Calculations on ZnHg2Mg2Te5 [I-4m2] (ε_biax = +2% in the (001) plane) with r²SCAN yield an a-axis length of 4.647 Å, a length of lattice vector c of 31.32 Å, a crystal density of 5.662 g/cm3, a mean nearest-neighbour distance of 2.786 Å, a minimum first-shell distance around Te of 2.716 Å and a longest Te–X distance (X = first-shell neighbor) of 2.855 Å.

With r²SCAN, we obtain for Pt2La2SiGe3 [Amm2] an a-axis length of 4.385 Å, a b of 4.426 Å, a length of lattice vector c of 17.16 Å, a crystal density of 9.113 g/cm3, a mean nearest-neighbour distance of 2.666 Å and a minimum first-shell distance around Pt of 2.376 Å.